Calculated properties

Crystal; Space group; System; Method; Remark; Separation of the sodium–chlorine neighbours most extended by the load when sheared to 20.1% strain [Å]; Separation of the sodium–chlorine neighbours most extended by the load when sheared to 21% strain [Å]; Separation of the sodium–chlorine neighbours most extended by the load when sheared to 22.4% strain [Å]; Separation of the sodium–chlorine neighbours most extended by the load when sheared to 24.5% strain [Å]; Separation of the sodium–chlorine neighbours most extended by the load when sheared to 28% strain [Å]
cubic NaCl; No. 225; pure shear stress on the (110) plane in the [1-10] direction; r²SCAN; past the first instability in r2SCAN; 3.196; 3.217; 3.252; 3.302; 3.387